First-principles data

[DFT (PBEsol)] TaNbC2 (R-3m): near-Fermi-level density of states (DOS, window half-width ≈ 0.2 eV) = 0.334 states/eV per atom, average Fermi velocity = 7.442 10⁵ m/s
[r2SCAN meta-GGA] CuAlSnO4 (#74): max. atomic spin moment m_s = 0.109 μB
[DFT (PBEsol)] RbMnSb (P4/nmm), (100) surface, 9.2 Å film (remark: not the ground state): workfunction = 2.6 eV
[DFT (PBE)] LiGeSi (R3m), (11-20) surface, 5.8 Å film: surface energy γ = 0.7 J/m^2